Simulation summary

Q: What does HSE06//r2SCAN+rVV10 give for the hydroxylated monoclinic ZrO2(-111) surface bearing 4.5 bridging OH/nm², after 3.0 OH/nm² were substituted by Br (surface area of 1.33 nm² per cell)?
A: The ΔV_vac relative to the unmodified surface, referenced to the bulk-like potential in the slab interior is 1.26 eV.

Q: What does HSE06 ΔSCF on r2SCAN geometries give for C on O's site next to C on O's site in HfZrO4 [Pc] (polar orthorhombic phase, Hf and Zr in alternate (001) planes, charge -2, on the O site with 2 Hf at 2.12 to 2.24 Å and 2 Zr at 2.15 to 2.26 Å and the O site with 2 Zr at 2.03 to 2.16 Å and 1 Hf at 2.13 Å, atom: Hf with 5 O at 2.04 to 2.20 Å and 2 C at 2.15 to 2.24 Å, 2.1 Å from the defect) (remark: such values missed their lab check, which had only other elements; the frozen core may make Hf's shifts 10 to 20% too large)?
A: The Hf 4f core-level shift relative to the perfect crystal is -1.62 eV.

Task: estimate the LC-ωPBE-D3(BJ)/SMD//B3LYP-D4 result for the aqueous cleavage of the Si-O bond of Si(OSiH3)(OH)2-OH (a cluster model of SiO2) by HF (3 further explicit waters, etchant at 1 mol/L, associative path) (remark: this method missed its lab check; the change with temperature is unreliable).
Answer: per-bond log10 TST rate (rate in s⁻¹) for 1 M etchant at T = 80 °C 2.8

Task: estimate the ωB97M-V//ωB97X-D3(BJ) result for the homogeneous gas reaction in which GeCl4 and BH3 swap ligands to yield GeHCl3 and BH2Cl (remark: not checked against measurements).
Answer: ΔH‡(298 K) relative to separated reactants on the singlet surface 44.7 kJ mol⁻¹

Task: estimate the HSE06 on r2SCAN geometries result for a Ga atom (bonded to 4 O; 3.16 Å from the defect) at an O vacancy holding one H (charge -1; as H on metal; the missing O was bonded to 3 In; nearest metals In at 1.6 Å, In at 1.9 Å, In at 2.1 Å, Zn at 3.0 Å and Zn at 3.3 Å) in low-density non-crystalline InGaZnO4 (mass density 4.75 g/cm³) (remark: such values missed their lab check; a learned potential made the glass; it may ionize in a larger cell; metals trap two of the electrons, and in HSE06 such forms are almost never as stable as charge +1).
Answer: NQCC C_Q for Ga-71 -18.3 MHz

Q: What does r2SCAN+rVV10 give for the reaction [CH3O]* + Ru(tmm)(CO)3 → [CH3O]Ru(tmm)(CO)2* + CO (Ru(tmm)(CO)3 = tricarbonyl(trimethylenemethane)ruthenium) at a full inhibitor layer of trimethoxy(propyl)silane (bound by Si(nPr)(OMe)3 → SiC5H13O2* + CH3O*; 1.3 per nm²) on bare TiSi2 (C54) (001) (A = 1.57 nm² per cell) (remark: not checked against measurements; a higher saddle may lie on the way; a spectator ligand has slipped on or left its metal; an unconfirmed saddle; the slab has a lower form)?
A: The E_TS relative to the separated reactants is 0.33 eV and the barrier height measured from the adsorbed state is 1.07 eV.

Task: estimate the ωB97X-D3(BJ) result for the post-reaction complex of the ligand exchange Al(CH3)2Cl + Zn(C2H5)2 → Al(C2H5)(CH3)2 + Zn(C2H5)Cl in the gas phase (calculated as a singlet).
Answer: ΔS(298 K, 1 bar) relative to separated reactants -183.5 J/(mol K), r(C–Zn) for the extra bond linking the two reactants 2.12 Å, Mayer bond index of the additional C–Zn bond joining the two reactants 0.60 and sum of Hirshfeld atomic charges Σq over the fragment from reactant 1 -0.05 e

Task: estimate the r2SCAN+rVV10 result for the reaction Et2S2 → C2H5S* + C2H5S* (Et2S2 = diethyl disulfide) on bare Ru(0001) surface (A = 1.01 nm² per cell) (remark: not checked against measurements).
Answer: energy change from isolated reactants to adsorbed products, surface annealed -5.25 eV

Q: What does RPBE give for a single Mo adatom at a close-packed step, with Ru in every second site of its edge, of Mo(110) (remark: the added element's arrangement is assumed)?
A: The step-foot site energy referenced to the terrace is -0.366 eV.

Task: estimate the r2SCAN ΔSCF on r2SCAN+rVV10 geometries result for an O atom (bonded to C, and to Ru of the surface; one of 2 alike) of intact adsorbed CO2 on bare RuAl(110) surface (surface coverage 1.00 nm⁻²) (remark: its lab check passed, but had no case like this).
Answer: oxygen 1s electron binding energy below the Fermi level after calibration against a single experimental peak 530.71 eV

Task: estimate the PBEsol result for the Ni adatom on Ni/Si-terminated fluorite NiSi2(110) (ideal truncation of the bulk crystal) (remark: the same calculation in r2SCAN missed its lab check on pure metals' adatoms; this ideal face wouldn't be stable in equilibrium).
Answer: migration barrier parallel to [-110] 1.43 eV

Q: What does LDA give for Ge-doped antipolar orthorhombic Pbca Hf0.5Zr0.5O2 with 6.25% of the cation sites occupied by Ge (epitaxially strained to the (001) plane of the polar phase at -1% biaxial strain, in its own lowest-energy orientation, single Hf15Zr15Ge2O64 SQS) (remark: not checked against measurements)?
A: The short lattice constant of the pseudocubic cell is 4.927 Å, the second-longest pseudocubic lattice parameter is 5.017 Å and the max(a_pc, b_pc, c_pc) is 5.162 Å.

Q: What does HSE06 give for the W_Si defect in 4H-SiC (4H polytype, charge -1, spin 3/2, on the hexagonal site of Si, about C3v symmetry, nucleus: W with 4 C at 2.03 to 2.09 Å, part of the defect and with the most spin)?
A: The Voronoi spin population of the atom is 1.662 electrons, the PAW-sphere s spin population of the atom is 0.119 electrons, the site-projected net spin of p character (PAW sphere) is 0.011 electrons, the integrated d spin density inside the atomic PAW sphere is 1.419 electrons and the f-projected spin magnetization within the atom's PAW sphere is -0.001 electrons.

Task: estimate the harmonic transition-state theory on optB88-vdW//rev-vdW-DF2 result for the surface reaction Al(CH3CH(CH2)CH3)(Me-amd)(ads) → Al(Me-amd)(ads) + CH3CH(CH2)CH3(ads) on NiAl(110) (Al/Ni termination) (Me-amd: N,N'-dimethylacetamidinate) (remark: the same calculation in rev-vdW-DF2 missed its lab check on barriers).
Answer: 200 °C forward rate constant, log10(k/s⁻¹) 4.2, 300 °C forward rate constant, log10(k/s⁻¹) 5.8, 400 °C forward rate constant, log10(k/s⁻¹) 7.0 and log10(k_rev/s⁻¹) at 300 °C, per site at unit coverages 11.0

Task: estimate the LC-ωPBE-D3(BJ)/SMD//B3LYP-D4 result for the aqueous cleavage of the Ti-N bond of Ti(NH2)3-NHTi(NH2)3 (a cluster model of a nitrogen-rich nitride of Ti) by HF with H3O⁺ (route starting with metal binding of the new group, in 1 M pre-associated etchant with 3 extra explicit solvent waters) (remark: this method missed its lab check; the change with temperature is unreliable; the vibrations don't confirm a saddle; a lower path may exist; the metal has fewer neighbors than in many solids, so may react far more easily than its film; the metal may hold too few waters; ωB97M-V's barriers on metals are below measured ones; forms with a further bridge, which can be much lower, were left out).
Answer: log10 of the pseudo-first-order Eyring rate constant per bond in s⁻¹ at 80 °C and 1 mol/L preassociated etchant -7.0

Q: What does PBEsol + Boltzmann transport with a constant mean free path give for the Sr-Pt-Cd compound Sr2Pt2Cd [#71] (r2SCAN-relaxed structure, a < b < c) (remark: the same calculation in r2SCAN missed its lab check; a component's sign depends on the scattering that is assumed)?
A: The normal Hall coefficient at 295 K (low field along a, negative for n-type conduction) is -0.045 ×10⁻¹⁰ m³/C, the ordinary low-field Hall coefficient R_H for B ∥ b at 295 K (negative for electrons) is -0.971 ×10⁻¹⁰ m³/C, the ordinary weak-field Hall coefficient at 295 K with the field along the c axis (negative for electron-like carriers) is -0.630 ×10⁻¹⁰ m³/C and the direction-averaged ordinary low-field Hall coefficient R_H at 295 K (negative for electrons) is -0.549 ×10⁻¹⁰ m³/C.

Task: estimate the r2SCAN+rVV10 result for the band of the Mo-N stretch of N bonded to two C and Mo (mixed with the rock of CH3 bonded to C; skeletal bend at Mo bonded to three N and O; one mode per cell) at the reacting site after the step O-H* + Mo(NtBu)2(NMe2)2 → O-Mo(NtBu)2(NMe2)* + HNMe2 on SiO2(101) (α-cristobalite, 4.9 single silanols/nm²) (in-plane cell area of 1.6 nm²) (remark: not checked against measurements; the product may have lower forms).
Answer: IR band intensity per simulation cell (electric field along the surface normal) 1.7 km/mol

Task: estimate the r2SCAN on HSE06 geometries result for the (V_N + C_N) complex in β-Si3N4 (charge -1, spin 1/2, on the N site with 3 Si at a mean 1.73 Å and the N site with 3 Si at a mean 1.74 Å, about Cs symmetry, nucleus: N with 3 Si at 1.72 to 1.77 Å, 4.22 Å from the atom with the most spin, mean of 2 alike).
Answer: ¹⁴N NQCC -2.30 MHz and Voronoi spin population of the atom 0.025 electrons

Q: What does r2SCAN + T-matrix and Boltzmann transport give for B on Mg's site in MgO [Fm-3m] (charge -1, B relaxed off the site, no free-carrier scattering, 1e20 defects/cm³) (remark: this method missed its lab check on dopants that give free carriers; the defect's scattering is probably a little low)?
A: The phonon thermal conductivity at room temperature with defect-induced force-constant changes but no mass difference is 35.7 W/mK.

Q: What does r2SCAN+rVV10 give for the reaction PH3(g) → PH2* + H* (dissociative adsorption) at the two atoms of one dimer (bare Ge and bare Ge) on 2×1-reconstructed clean Ge(001) surface at +1.5% biaxial in-plane strain (A = 2.64 nm² per surface cell) (remark: not checked against measurements)?
A: The pre-reaction adsorption energy, negative when bound is -1.04 eV and the reaction energy relative to the separated reactants is -1.58 eV.

Task: estimate the RPBE on rescaled rev-vdW-DF2 geometries result for a substitutional Pt atom in the top layer of Rh(111) (remark: the same calculation in rev-vdW-DF2 missed its lab check on pure metals).
Answer: substitutional formation energy E_form (Pt supplied by solid platinum, Rh removed to solid rhodium) -0.42 eV and energy of the impurity at this site relative to the same kind of site 4.3 Å deep (negative means more stable here) -0.35 eV

Q: What does harmonic transition-state theory on RPBE//rev-vdW-DF2 give for the reaction Ir(CH2CHCH)* → Ir* + CH2CHCH* on Ir(111) (remark: the saddle has no imaginary mode on a rigid slab)?
A: The 200 °C forward rate constant, log10(k/s⁻¹) is 0.0, the 300 °C forward rate constant, log10(k/s⁻¹) is 2.1, the 400 °C forward rate constant, log10(k/s⁻¹) is 3.6 and the log10(k_rev/s⁻¹) at 300 °C, per site at unit coverages is 6.3.

Q: What does PBEsol ΔSCF on r2SCAN+rVV10 geometries give for an O atom (in CH3O2; bonded to C, and to Si of the surface) of reacted HCOOH (turned into CH3O2 (with H from the slab, on Si)) on silicon (100) surface in the 2×1 reconstruction with one hydrogen atom bonded to each dimer atom (surface coverage 0.85 nm⁻²) (remark: other products may be lower)?
A: The binding energy E_b of the oxygen 1s level with respect to the vacuum level of the surface without adsorbates (calibrated to one measured line) is 536.53 eV.

Q: What does r2SCAN+SOC give for Zr5AgSb3 [P63/mcm] (r2SCAN structure)?
A: The resistivity–mean free path product for transport along a, constant-λ approximation is 40.9 ×10⁻¹⁶ Ω m², the ρ₀λ product along c (constant mean free path approximation) is 15.4 ×10⁻¹⁶ Ω m² and the ρ·λ (constant-MFP model, with ρ taken as 3/Tr σ) is 26.4 ×10⁻¹⁶ Ω m².